{"compound": "2×1-reconstructed Si(100) with each dimer atom terminated by one H", "system": "reaction Si-H* + Si2Cl6 → Si-Si(SiCl3)Cl2* + HCl (ligand exchange on a hydrogen-ended surface; SiCl3 = trichlorosilyl), 1.18 nm² cell", "method": "transition-state theory on rev-vdW-DF2//r2SCAN+rVV10", "remark": "not checked against measurements", "log10 k_ads→TS (k in s⁻¹) at 300 °C": -1.6, "log10 k_ads→TS (k in s⁻¹) at 400 °C": 0.6}
{"compound": "non-crystalline SiO2 with 4.1 surface OH per nm²", "system": "reaction O-H* + O-Co(C5H5)* → (O)2Co* + CpH (later ligand exchange; following O-H* + CoCp2 → O-Co(C5H5)* + CpH; the grafted Co is bonded to one O and one OH of the surface), 1.45 nm² cell", "method": "transition-state theory on r2SCAN+rVV10", "remark": "this method missed its lab check on barriers; a spin crossing wasn't calculated; one patch of a glass that a learned potential made; the products lie above the transition state", "lg(k/s⁻¹) at 100 °C": 0.3, "lg(k/s⁻¹) at 200 °C": 3.0, "lg(k/s⁻¹) at 300 °C": 4.7, "lg(k/s⁻¹) at 400 °C": 6.0}